{"formula": "C2F6S", "sg": "No. 11", "xc": "r2SCAN+rVV10", "theoretical VBM–CBM gap [eV]": 5.28}
{"formula": "ZrTiSnS6", "sg": "P3m1", "case": "+2% uniaxial strain along [11-20]", "xc": "LDA", "theoretical VBM–CBM gap [eV]": 0.35}
{"formula": "SrAl", "sg": "Cmcm", "xc": "AM05", "theoretical VBM–CBM gap [eV]": 0.00}
{"formula": "Sc6In3P2N", "sg": "C2/m", "xc": "SOGGA11", "theoretical VBM–CBM gap [eV]": 0.00}
{"formula": "ZnHfO3", "sg": "R-3", "xc": "HSE06", "theoretical VBM–CBM gap [eV]": 5.74}
{"formula": "Ba2BiK2Sb", "sg": "No. 115", "case": "(100) biaxial strain, ε = -0.75%", "xc": "HSE06", "theoretical VBM–CBM gap [eV]": 1.46}
{"formula": "CdHgTe5Zn3", "sg": "No. 44", "xc": "DD-RSH-CAM", "theoretical VBM–CBM gap [eV]": 1.69}
{"formula": "GeSi2Ti3Zn6", "sg": "No. 12", "xc": "HSE12+SOC", "theoretical VBM–CBM gap [eV]": 0.00}
{"formula": "Ga2STe", "sg": "No. 186", "xc": "DSH", "theoretical VBM–CBM gap [eV]": 1.78}
{"formula": "Se3Sn6Te", "sg": "No. 38", "xc": "HSE06", "theoretical VBM–CBM gap [eV]": 0.00}
{"formula": "At2GdH", "sg": "No. 194", "xc": "rVV10", "theoretical VBM–CBM gap [eV]": 1.07}
{"formula": "PtPd6Au", "sg": "Fm-3m", "xc": "HSE06", "theoretical VBM–CBM gap [eV]": 0.00}